amorphous InGaZnO4 (cooled at 270 K/ps), O atom (bonded to 1 In, 2 Ga and 1 Zn; 2.83 Å from the defect) at an O vacancy holding one H (charge -1; as H on metal; the missing O was bonded to 2 In and 1 Ga; nearest metals Zn at 1.5 Å, In at 1.9 Å, Zn at 2.1 Å, Zn at 2.6 Å and Ga at 3.0 Å)
functional: r²SCAN
remark: not checked against measurements; a learned potential made the glass; metals trap two of the electrons, and in HSE06 such forms are almost never as stable as charge +1; includes a lasting rearrangement of the glass; without the cell's charged background, about 0.2 eV higher per unit of positive charge; with the core hole its sign may differ
initial-state oxygen 1s core-electron binding energy minus its mean value in the film without defects: 0.60 eV
O 1s binding energy shift without final-state effects, relative to the same atom in the absence of the defect: -0.07 eV